Calculated properties

Z-phase NbCrN, +1% uniaxial strain along [001] / hybrid DFT (HSE06) / density of states within about 0.2 eV of the Fermi energy 0.297 states/eV per atom / strain energy 1.605 meV/atom / σ (uniaxial, tension positive) 4.632 GPa
Zr2GaSb3 (P-4m2, no. 115), +1.2% shear strain between [100] and [001] / TPSS / density of states within about 0.2 eV of the Fermi energy 0.369 states/eV per atom
ordered AlAs0.5Sb0.5 (P4/nmm, no. 129) / DFT (LDA) (remark: doubtful) / density of states within about 0.2 eV of the Fermi energy 0.388 states/eV per atom
AlYSn2 (I4/mmm, no. 139) / rev-vdW-DF2 / density of states within about 0.2 eV of the Fermi energy 0.414 states/eV per atom / mean Fermi speed 7.767 10⁵ m/s
ZnLi3 (Pm-3m, no. 221) / DFT-PBEsol / density of states within about 0.2 eV of the Fermi energy 0.402 states/eV per atom / mean Fermi speed 7.717 10⁵ m/s
CaIrSn3 (I4mm, no. 107) / rev-vdW-DF2 / density of states within about 0.2 eV of the Fermi energy 0.367 states/eV per atom
Sc4N3 (I4/mmm, no. 139) / DFT (r2SCAN) / density of states within about 0.2 eV of the Fermi energy 0.341 states/eV per atom
CaPtPb2O6 (Cmmm, no. 65), +4.5% uniaxial strain along [100], other dimensions held / DFT-PBEsol (remark: doubtful: the average over energy may be far from the value at the Fermi level itself, and can even change the other way) / density of states within about 0.2 eV of the Fermi energy 0.346 states/eV per atom
tetragonal diplatinum silicide, +1.2% biaxial strain in the (100) plane / HSE12 / density of states within about 0.2 eV of the Fermi energy 0.190 states/eV per atom / mean Fermi speed 13.60 10⁵ m/s / strain energy 4.401 meV/atom / average in-plane stress (tensile positive) 3.318 GPa
YSc2Rh3 (P4/mmm, no. 123) / HISS+SOC (remark: doubtful) / density of states within about 0.2 eV of the Fermi energy 0.183 states/eV per atom
NiCuAl (Cmcm, no. 63), -2.4% biaxial strain in the (010) plane / DFT-PBEsol / density of states within about 0.2 eV of the Fermi energy 0.282 states/eV per atom / strain energy 13.83 meV/atom / average in-plane stress (tensile positive) -8.358 GPa
L12 Ni3Ge, -0.8% uniaxial strain along [111] / DFT (r2SCAN) / density of states within about 0.2 eV of the Fermi energy 0.580 states/eV per atom / mean Fermi speed 1.521 10⁵ m/s / strain energy 0.682 meV/atom / σ (uniaxial, tension positive) -2.487 GPa
AgCu3Al2 (P3m1, no. 156) / r²SCAN-L / density of states within about 0.2 eV of the Fermi energy 0.308 states/eV per atom
CoNi3 (I4/mmm) / r²SCAN+rVV10 / density of states within about 0.2 eV of the Fermi energy 1.137 states/eV per atom / mean Fermi speed 2.866 10⁵ m/s / spin polarization near the Fermi level -75.95 % / maximum local spin moment 1.950 μ_B; vs measured: CoNi3 (Fm-3m): ordered moment 1.9 μB (for Co, neutron diffraction)
Co2NiGe2 (R3m, no. 160), +1.6% uniaxial strain along [11-20], other dimensions held / r²SCAN+SOC / density of states within about 0.2 eV of the Fermi energy 0.507 states/eV per atom
NbPtAl2 (P4/mmm, no. 123) / MN15-L / density of states within about 0.2 eV of the Fermi energy 0.411 states/eV per atom / mean Fermi speed 4.822 10⁵ m/s